Computed values

compound, space group, system, theory, remark, migration energy at -2% biaxial strain in the (001) plane [eV]
theta-alumina, C2/m, "He diffusing interstitially, path: the lowest for long-range travel along one line, charge 0", r2SCAN, it may have changed its form; not checked against measurements, 0.975